Computed values

crystal	space group	system	functional	remark	result
isolated neutral Sb–W atom pair	-	CM-frame energies, classical scattering off the repulsive wall of the lowest electronic state found	scalar-relativistic LDA	not checked against measurements	diffusion cross section at 100 eV 5.58 Å²; diffusion cross section at 300 eV 3.62 Å²; diffusion cross section at 1000 eV 2.08 Å²; diffusion cross section at 3000 eV 1.17 Å²
cyclo[C(CH(CH₂)₂)CCHC(CH₃)(O)CCH]/Ru(101̄5) adsorption system	-	-	RPBE//rev-vdW-DF2	the same calculation in rev-vdW-DF2 missed its lab check	E_f [CH₄(g)/H₂O(g)/H₂(g) reference] 13.03 eV
gaseous BeH2	-	name: beryllium dihydride	B2GP-PLYP-D3(BJ)//ωB97X-D3(BJ)	not checked against measurements	ionisation energy (vertical) 11.88 eV; adiabatic ionization energy (cation is a weakly bound complex of fragments) 10.38 eV
3-layer stack of H-MoTe2 in AbA BcB AbA stacking	-	bottom-up stacking notation, uppercase anions, clamped-ion calculation with symmetric dual-gate doping and 300 K carriers, vacuum potentials extrapolated to the plane halfway between the outermost atoms and taken as top minus bottom	rev-vdW-DF2	the same calculation in r2SCAN+rVV10 missed its lab check	step in electrostatic potential with 3×10¹³ free holes per cm² 0.0 mV; step in electrostatic potential with 1×10¹³ free holes per cm² 0.0 mV; step in electrostatic potential with 0.3×10¹³ free holes per cm² 0.0 mV; step in electrostatic potential with no mobile charge carriers 0.0 mV; potential step ΔV at 0.3×10¹³ cm⁻² electron doping 0.0 mV; potential step ΔV at 1×10¹³ cm⁻² electron doping 0.0 mV
a-Si₃N₄ with 4.3 NH₂ sites and 4.3 NH sites per nm² of surface	-	C atom (in C7H6O; bonded to H and 2 C; one of 5 alike) of reacted benzaldehyde (inserted into a surface Si-N bond), adsorbed at a surface density of 0.86 × 10¹⁴ per cm²	HSE06 ΔSCF on r2SCAN+rVV10 geometries	its lab check passed, but had no case like this; one small patch, and a learned potential made the glass; the surface is metastable, as it has a lower form; other products may be lower	C 1s XPS binding energy referred to the vacuum level of the surface before adsorption and calibrated to a single measured peak 289.63 eV
InGaZnO₄ (amorphous, low density, 4.75 g/cm³)	-	In atom (bonded to 5 O; 3.41 Å from the defect) at interstitial H (charge -1; as H on metal; nearest metals Zn at 1.7 Å, In at 1.9 Å, In at 3.4 Å, Zn at 3.5 Å and Ga at 3.5 Å)	HSE06 on r2SCAN geometries	such values missed their lab check, which had only other elements; a learned potential made the glass; usually not the lowest form at this charge; includes a lasting rearrangement of the glass	¹¹⁵In C_Q 424 MHz
amorphous In-Ga-Zn oxide (In:Ga:Zn = 2:2:1)	-	O atom (bonded to 2 In, 1 Ga and 1 Zn; 2.77 Å from the defect) at interstitial H (charge -1; as H on metal; nearest metals In at 1.8 Å, In at 2.0 Å, Ga at 2.8 Å, In at 3.1 Å and Zn at 3.2 Å)	HSE06 on r2SCAN geometries	such values missed their lab check; a learned potential made the glass; usually not the lowest form at this charge	C_Q(¹⁷O) 3.35 MHz
clean Mo(110)	-	MoOF4 adsorbed on a full inhibitor layer of butanethiol (bound by BuSH → C4H9S* + ½ H2; 5.9 per nm²), simulation cell cross-section 1.54 nm²	r2SCAN+rVV10	not checked against measurements; it binds more strongly between the inhibitors; the adsorbed precursor is ionized, so this holds only at about one per cell	molecular ΔE_ads (negative for binding) -1.28 eV
reaction Rh(acac)(cod)* → Rh(cyclo[CH2CH2CHCHCH2CHCHCH])(acac)* + H* on Rh(111)	-	acac: acetylacetonate, cod: 1,5-cyclooctadiene	optB88-vdW//rev-vdW-DF2	the same calculation in rev-vdW-DF2 missed its lab check	activation energy (E_a) relative to the adsorbed reactant state 0.89 eV; apparent activation barrier, referenced to the gas-phase reactant -1.85 eV
CaF2-type cobalt disilicide	-	Co-vacancy-assisted migration of Co-site Pd, path: the lowest for long-range travel	GGA-PBEsol	not checked against measurements	migration barrier 2.43 eV; migration volume (positive if pressure raises the barrier) 2.2 Å^3; dE_m/dε for in-plane biaxial strain, (001) plane (ε > 0 in tension, min. over orientations) -75 meV/%; highest slope of migration energy vs. tensile biaxial strain in the (001) plane among hop orientations 64 meV/%; minimum strain derivative of the migration barrier over orientations, uniaxial stress along [100] (tensile strain positive) -59 meV/%; max. dE_m/dε over orientations (uniaxial stress ∥ [100], tensile ε > 0) 27 meV/%
atomic C on the stepped Ir(211) surface	-	1.4 C atoms/nm², most stable site	RPBE on rescaled rev-vdW-DF2 geometries	the same calculation in rev-vdW-DF2 missed its lab check on pure metals	reaction energy ΔE for CH₄(g) + * → C* + 2 H₂(g) (negative if exothermic) 1.50 eV
monoclinic hafnium(IV) oxide	P2₁/c, monoclinic	P incorporated on the Hf sublattice, net magnetization 0 μB (q = +1), 1 μB (q = 0), metastable geometry for q = +1	HISS + one-dimensional multiphonon theory with HSE06 coupling	one charge is never the lowest (negative U); the carrier changes its orbital on the way; one vibration describes it poorly; the host also self-traps holes; such values missed their lab check badly, and real capture can be far faster	direct multiphonon-emission cross section for valence-band hole capture at 300 K, q = 0 1.2e-18 cm²
the reaction Ti(C6H6)2(g) + Al(CH3)3(g) + 39/2 H2(g) → TiAl(s) + 15 CH4(g)	-	-	optB88-vdW//rev-vdW-DF2	this method missed its lab check, putting depositions too far uphill	reaction energy without zero-point or thermal corrections -15.17 eV; Gibbs free energy of reaction at 200 °C and 1 bar partial pressure of each gas -8.86 eV; Gibbs free energy of reaction at 300 °C and 1 bar partial pressure of each gas -8.17 eV; Gibbs free energy of reaction at 400 °C and 1 bar partial pressure of each gas -7.42 eV
an isolated pair of neutral Li and F atoms	-	lowest electronic state found, spin-unrestricted	scalar-relativistic r2SCAN	-	mean-square total spin ⟨S²⟩ at a distance of 0.25 Å 0.00; mean-square total spin ⟨S²⟩ at a distance of 0.3 Å 0.00; mean-square total spin ⟨S²⟩ at a distance of 0.35 Å 0.00; mean-square total spin ⟨S²⟩ at a distance of 0.4 Å 0.00; mean-square total spin ⟨S²⟩ at a distance of 0.45 Å 0.00; mean-square total spin ⟨S²⟩ at a distance of 0.5 Å 0.00
gaseous MoSCl2	-	name: dichlorosulfidomolybdenum	ωB97M-V without VV10//ωB97X-D3(BJ)	-	dipole moment 0.73 D
H–Si(100)(2×1) with one Si–H bond per dimer atom	-	band of the antisymmetric C-H stretch of CH3 bonded to N (the higher in wavenumber of 2 such; one mode per cell) at the reacting site after the step Si-H* + Hf(NEtMe)4 → Si-Hf(NEtMe)3* + HNEtMe, supercell cross-section 1.2 nm²	r2SCAN+rVV10	not checked against measurements; this method's intensities are noisy on Si and Ge, and weak ones by twofold or more; the product may have lower forms	per-cell infrared absorption intensity for light polarized normal to the surface 0.3 km/mol